Computed values

When the hcp Ru(0001) / 4 atomic planes of bcc Nb(110) / hcp Ru(0001) junction (listed from the bottom up, matched at 11:9:11 surface cells, strained by up to 0.2%, each crystal's close-packed rows turned from the last one's by 5° then 5°) is calculated with r²SCAN (remark: this method missed its lab check; an idealized interface), the work of adhesion between the Nb and the upper Ru is 4.89 J/m^2.

When the fcc Rh(111) / Ti-terminated C49 TiSi2(010) junction (listed from the bottom up, matched at 12:6 surface cells, strained by up to 1.8%, each crystal's close-packed rows turned from the last one's by 14°) is calculated with GGA-PBEsol (remark: the same calculation in r2SCAN missed its lab check; an idealized interface), the Wad (TiSi₂ on Rh) is 4.51 J/m^2.